## Cl diffusion along the Σ11 (113)[1-10] symmetric tilt grain boundary in bcc Mo
DFT (PBEsol) results
remark: the same calculation in r2SCAN missed its lab check
energy of substitutional Cl relative to the lowest-energy Cl configuration there: 0.48 eV
energy of the Cl interstitial/interstitialcy relative to the lowest-energy Cl configuration there: 0.00 eV